DFT results

reaction CH2C* + O* → CHC* + OH* on the Rh(211) surface by optB88-vdW//rev-vdW-DF2 (remark: not checked against measurements) -> reaction energy E_rxn, non-interacting separate adsorbates -0.59 eV